DFT results

## iridium [Fm-3m, no. 225], cleavage along a (111) plane doped with Pd at Ir sites, palladium sheet concentration 3.91/nm², equivalent to 1 in every 4 primitive planar cells, neutral supercell, split at an interlayer distance of 2.22 Å
PBEsol on rescaled r2SCAN geometries results
remark: not checked against measurements
change in rigid work of separation per Pd atom relative to the pure crystal: -0.45 eV
σ_max of the rigid traction–separation curve (estimated at the r²SCAN peak position): 41.5 GPa
relative change in cohesive strength vs. the pure crystal (estimated at the r2SCAN peak-stress separation): -7.2 %